DFT results

TeS2 (space group C2) by rev-vdW-DF2 (remark: doubtful: it relaxed to a cell whose proportions differ from the given one's by over 8%) → effective mass of electrons 0.59 m₀
Sn₃S₄Se₂ (space group #12) by r2SCAN+D3(BJ) (remark: doubtful) → effective mass of electrons 0.41 m₀